Calculated properties

formula; space group; system; method; surface energy [J/m^2]
rhombohedral Pd2SbSn4 (10-11); R-3m, No. 166; 7.7 Å thick; DFT-r2SCAN; 0.49